Calculated properties

compound & case & functional & remark & result \\
\hline
O interstitial in an amorphous In-Ga mixed oxide (In:Ga = 1:2 by moles of metal) & at a site where it rests at charge 0 as a peroxide ion, with O bonded to Ga at 1.95 Å, In at 2.31 Å, In at 2.54 Å, and O bonded to In at 2.19 Å, In at 2.22 Å, In at 2.49 Å & HSE06 (relaxed in HSE06) & a learned potential made the glass; not checked against measurements, and a related check on crystals missed; one site in one model & (0/-) CTL below the CBM 1.51 eV; (-/2-) CTL below the CBM 1.38 eV; (0/2-) CTL above the VBM 1.49 eV; (0/-) CTL above the VBM 1.43 eV; (-/2-) CTL above the VBM 1.55 eV \\
(O₂)_i in amorphous In–Ga–Zn–O (In:Ga:Zn = 3:2:1) & at a void-edge site hosting molecular O₂ (S = 1) at q = 0, one O coordinated to In at 2.39 Å and the other to no metal & DD-PBE0 & a learned potential made the glass; not checked against measurements, and a related check on crystals missed; one site in one model & (0/2-) CTL below the CBM 1.17 eV; (0/-) CTL below the CBM 1.31 eV; (-/2-) CTL below the CBM 1.03 eV \\
single N-for-O substitution in an amorphous InGaZnO₄ model obtained by cooling at 270 K ps⁻¹ & former O site (originally 2 × Ga at 1.87/1.92 Å, 1 × In at 2.18 Å, 1 × Zn at 2.22 Å) & DD-PBE0 & a learned potential made the glass; not checked against measurements, and a related check on crystals missed; a single hole may be bound too weakly; one site in one model; may include the glass's own relaxation & (+/0) CTL below the CBM 1.26 eV; (0/-) CTL below the CBM 1.38 eV; (+/0) CTL above the VBM 2.02 eV; (0/-) CTL above the VBM 1.90 eV \\
(O₂)_i in amorphous In–Ga–Zn–O (In:Ga:Zn = 1:3:6) & void-adjacent site whose q = 0 configuration is triplet O₂ with neither O metal-bound & DFT-r2SCAN & a learned potential made the glass; not checked against measurements, and a related check on crystals missed; one site in one model & (0/-) CTL below the CBM 0.80 eV \\